DFT results

[r2SCAN meta-GGA] ordered LiI0.125Cl0.875 (space group Fm-3m): LiCl–LiI mixing energy (Fm-3m endmembers as reference) = 38.51 meV per atom
[DFT (PBEsol)] ordered LiI0.25Cl0.75 (space group Pm-3m) (remark: doubtful: the cell and its end members may not have kept one structure): LiCl–LiI mixing energy (Fm-3m endmembers as reference) = 69.52 meV per atom
[SevenNet-0 (machine-learned potential)] ordered LiI0.875Cl0.125 (space group Fm-3m) (remark: doubtful: the cell and its end members may not have kept one structure): LiCl–LiI mixing energy (Fm-3m endmembers as reference) = 20.58 meV per atom